Calculated properties

ScNiRh$_2$B (P4/mmm, No. 123) by r2SCAN meta-GGA → B$_0$ 203 GPa
Tl$_3$PmCl$_6$(100) slab (P2$_1$/c, No. 14) by r2SCAN+rVV10 → surface energy γ 0.2 J/m²
Ca$_3$AsN (Pnma, No. 62) by r2SCAN meta-GGA → elastic shear modulus 50 GPa, Young's modulus of elasticity 119 GPa
TiSi2O6 (Fdd2) by HSE06 hybrid DFT → calculated minimum direct band gap 6.33 eV, ρ 2.07 g cm⁻³, ΔE vs. competing phases 35 meV atom⁻¹
Os$_2$GaAl$_3$(113) slab (Amm2, No. 38) by r2SCAN meta-GGA (remark: may be polar) → surface energy γ 2.2 J/m²
KBaNiUO6 (P4/nmm) by r2SCAN+U → B$_0$ 111 GPa
chalcopyrite AgGaSe$_2$ by r2SCAN meta-GGA → formation enthalpy -0.5 eV atom⁻¹; vs experiment: formation enthalpy = -239.4 kJ/mol, or -0.6203 eV/atom (298 K, EMF)
Cs$_2$Li$_4$O$_3$ (I4/mmm, No. 139) by G0W0 from r2SCAN → calculated G0W0 band gap 4.13 eV
Cu$_3$Al$_4$O$_8$ (P2$_1$/c, No. 14) by r2SCAN+U (remark: the magnetic order is undecided) → site magnetic moment (max.) 0.71 μB, magnetic polarization J 0.00 T, FM stabilisation energy against the most favourable competing order 0.0 meV per magnetic atom
Mg$_2$IrO$_4$ (Imma, No. 74) by r2SCAN meta-GGA → elastic shear modulus 63 GPa, Young's modulus of elasticity 167 GPa
ScWC$_2$ (Pnma, No. 62) by r2SCAN meta-GGA → calculated bandgap 0.0 eV
TaNb$_2$O$_3$(001) slab (P4/mmm, No. 123) by DFT (PBEsol) → surface energy γ 1.7 J/m²
NaBi3Ge5O14(SO4) (P1) by r2SCANh → calculated bandgap 4.5 eV
Ti3WC4 (P63/mmc), dilute Cu solute by DFT (PBEsol) → enthalpy of solution of Cu 3.35 eV, dissolution energy of copper at saturation 3.35 eV, Cu impurity relaxation volume Ω$_{rel}$ 8.8 Å3, ΔH$_{sol}$(saturation) − ΔH$_{sol}$(elemental reference) 0.00 eV
Ni$_6$V$_2$O$_9$ (R-3, No. 148) by HSE06 hybrid DFT → formation enthalpy -1.8 eV atom⁻¹
Ce$_2$MnN$_3$(101) slab (Immm, No. 71) by DFT (PBEsol) → surface energy γ 1.9 J/m²